tantalum arsenide (I41md, #109), (110) surface plane, 3.6 Å film by r2SCAN => electron work function 4.34 eV
ScTaFe2 (Fm-3m, #225), (110) surface plane, 8.6 Å film by PBEsol (remark: doubtful) => electron work function 4.26 eV
ordered Hf0.5Zr0.5SeTe (Pm, #6), ultrathin sheet, 1 layer by LDA => electron work function 5.09 eV
body-centered cubic vanadium, (110) surface plane, 6.4 Å film by PBE => electron work function 4.81 eV [experiment: V (bcc, Im-3m): work function 4.3 eV (photoelectric emission)]
SnCuO2, ultrathin sheet by PBE (remark: doubtful) => electron work function 5.34 eV
AgAuCuSn (P3m1, #156), (11-20) surface plane, 8.4 Å film by PBEsol => electron work function 4.54 eV
rock-salt cerium monosulfide, (110) surface plane, 16.1 Å film by r2SCAN => electron work function 2.36 eV [experiment: CeS (phase not stated): work function 3.95 eV (1700 K, thermionic emission)]
TiMoGe2Si2 (C2, #5), (100) surface plane, 8.4 Å film by r2SCAN => electron work function 4.43 eV
CdAl2 (Immm, #71), (100) surface plane, 4.3 Å film by RPBE => electron work function 4.00 eV
MnP-type nickel monosilicide (Pnma, #62), (100) surface plane, 10.4 Å film by vdW-DF-C09 => electron work function 4.80 eV [experiment: NiSi (Pnma): work function 4.84 eV]
MnCo2 (P-3m1), (0001) surface, 6.0 Å film by PBEsol (remark: doubtful) => electron work function 4.93 eV
GeBi2Se4 (R3m), sheet, 2 layers by HSE03 (remark: doubtful: the k-mesh, or the interpolation on it, may be too coarse) => electron work function 4.69 eV
barium disilicide (P6/mmm, #191), (11-20) surface plane, 6.2 Å film by PW91 => electron work function 3.25 eV
Zr2InC MAX phase (P63/mmc), (11-20) surface, 8.3 Å film by r²SCAN+rVV10 => electron work function 3.15 eV
Cu2PdSn (P21/m, #11), (010) surface plane, 4.4 Å film by r2SCAN => electron work function 4.56 eV
epsilon-Ag3Sn (Pmmn), (100) surface, 9.6 Å film by r2SCAN => electron work function 4.46 eV